First-principles data

Formula & Space group & Case & Functional & Remark & Result & experiment \\
\hline
zirconium titanium telluride (ZrTiTe$_4$) & P2/m & - & LDA & doubtful & density of states within about 0.2 eV of the Fermi level 0.352 states/eV per atom & - \\
3R-niobium diselenide & R3m & - & r2SCAN & - & density of states within about 0.2 eV of the Fermi level 0.846 states/eV per atom; mean Fermi velocity 2.615 10⁵ m/s & - \\
TaNiAl$_2$ intermetallic & I$\bar{4}$m2 & (100) surface, slab thickness = 7.6 Å & PBE & - & density of states within about 0.2 eV of the Fermi level 0.824 states/eV per atom & - \\
titanium monosilicide & - & (010)-oriented slab, ~10 Å thick & LDA & - & density of states within about 0.2 eV of the Fermi level 0.702 states/eV per atom & - \\
NaFeAs & P4/nmm & (100) surface, 5.9 Å film & r2SCAN & doubtful & density of states within about 0.2 eV of the Fermi level 1.163 states/eV per atom & - \\
W$_2$Mo$_5$ intermetallic & C2/m & - & r2SCAN & - & density of states within about 0.2 eV of the Fermi level 0.524 states/eV per atom & - \\
VWSi4 & Cmmm & - & LDA (VWN) & - & density of states within about 0.2 eV of the Fermi level 0.331 states/eV per atom & - \\
WGeSi & I4mm & (110) surface, 13.9 Å film & PBE & - & density of states within about 0.2 eV of the Fermi level 0.571 states/eV per atom & - \\
In2Bi & P-6m2 & (11-20) surface, 13.6 Å film & LDA & - & density of states within about 0.2 eV of the Fermi level 0.513 states/eV per atom & - \\
tantalum ditelluride & P6$_3$/mmc & 2D form, 5-layer slab & rSCAN & - & density of states within about 0.2 eV of the Fermi level 0.759 states/eV per atom & - \\
K$_2$Sn$_2$CTe & P3m1 & - & PBEsol & - & density of states within about 0.2 eV of the Fermi level 0.770 states/eV per atom; shear modulus (Hill average) 18.91 GPa; Young's modulus (Hill average) 47.36 GPa; elastic constant C11 70.29 GPa; elastic constant C12 18.89 GPa; elastic constant C13 13.47 GPa & - \\
hafnium tantalum telluride (HfTaTe$_4$) & P2/m & 2D form, 1 monolayer & rev-vdW-DF2 & - & density of states within about 0.2 eV of the Fermi level 0.515 states/eV per atom & - \\
AuIn$_4$ intermetallic & Ccce & - & PBE & - & density of states within about 0.2 eV of the Fermi level 0.402 states/eV per atom & - \\
TiNiSi2 & Pmn21 & (100) surface, 5.7 Å film & PBE & - & density of states within about 0.2 eV of the Fermi level 0.750 states/eV per atom & - \\
elemental silver & C2/m & - & PBEsol & - & density of states within about 0.2 eV of the Fermi level 0.274 states/eV per atom; mean Fermi velocity 13.84 10⁵ m/s & - \\
Ni$_2$GeSi (100) surface & P2$_1$ & slab thickness = 4.6 Å & PBE & - & density of states within about 0.2 eV of the Fermi level 0.416 states/eV per atom & - \\
NiFe intermetallic & C2 & - & r2SCAN & - & density of states within about 0.2 eV of the Fermi level 0.486 states/eV per atom; spin polarisation near the Fermi level -47.25 %; largest spin moment on one atom 2.944 μB & Fe0.5Ni0.5 (alloy, Fm-3m): ordered moment 2.6 μB (for Fe, neutron diffraction and magnetometry) \\
TiP-type HfAs (11$\bar{2}$0) surface & - & slab thickness = 5.6 Å & PBEsol & - & density of states within about 0.2 eV of the Fermi level 0.443 states/eV per atom & - \\
cobalt gold antimonide (CoAuSb$_4$) & P2/m & - & PBEsol & - & density of states within about 0.2 eV of the Fermi level 0.418 states/eV per atom; shear modulus (Hill average) 42.73 GPa; Young's modulus (Hill average) 111.8 GPa & - \\
CoAl$_5$ intermetallic & - & (001)-oriented slab, roughly 13 Å in thickness, corresponding to a {111} face of the cubic parent & LDA & - & density of states within about 0.2 eV of the Fermi level 0.536 states/eV per atom & - \\
B2 cobalt aluminide (110) surface & - & slab thickness = 11.9 Å & WC & - & density of states within about 0.2 eV of the Fermi level 0.471 states/eV per atom & - \\
beta′-CuZn (110) surface & - & slab thickness = 14.7 Å & revPBE+D3(BJ) & - & density of states within about 0.2 eV of the Fermi level 0.307 states/eV per atom & - \\
Ni2AuSn & - & (110) film, about 9 Å thick, with Bi for the outermost Sn & PBEsol & - & density of states within about 0.2 eV of the Fermi level 0.627 states/eV per atom & - \\
Mg$_3$Cd intermetallic & Pm$\bar{3}$m & - & PBEsol & - & density of states within about 0.2 eV of the Fermi level 0.406 states/eV per atom; mean Fermi velocity 10.36 10⁵ m/s & - \\
Li$_2$AuGa intermetallic & F$\bar{4}$3m & - & WC & - & density of states within about 0.2 eV of the Fermi level 0.296 states/eV per atom; mean Fermi velocity 10.33 10⁵ m/s & - \\
face-centered cubic gold (001) surface & - & slab thickness = 10.3 Å & revPBE+D3(BJ) & - & density of states within about 0.2 eV of the Fermi level 0.276 states/eV per atom & - \\
PdTeSe & P3m1 & (11-20) surface, 5.8 Å film & PBEsol & - & density of states within about 0.2 eV of the Fermi level 0.301 states/eV per atom & - \\
molybdenum & - & (111)-oriented slab, ≈13 Å thick, Mo → Au substitution at the outermost Mo sites & PBEsol & - & density of states within about 0.2 eV of the Fermi level 0.699 states/eV per atom & - \\
tetragonal Ba-122 & I4/mmm & - & LDA & doubtful & density of states within about 0.2 eV of the Fermi level 0.657 states/eV per atom & - \\
Ru$_3$Co intermetallic & C2/m & (001) surface, slab thickness = 13.7 Å & LDA & - & density of states within about 0.2 eV of the Fermi level 1.352 states/eV per atom; spin polarisation near the Fermi level -0.22 %; largest spin moment on one atom 0.628 μB & - \\
gold indium oxide (AuInO$_2$) & R$\bar{3}$m & (10$\bar{1}$0) surface, slab thickness = 4.8 Å & r2SCAN & - & density of states within about 0.2 eV of the Fermi level 0.932 states/eV per atom & - \\
ZrTi3 & P63/mmc & (0001) surface, 9.4 Å film & r2SCAN & - & density of states within about 0.2 eV of the Fermi level 1.464 states/eV per atom & - \\